First-principles data

Q: What does WC give for K₂Li₂HfSe₄ (space group C2/m, #12)?
A: The computed smallest direct gap is 0.933 eV.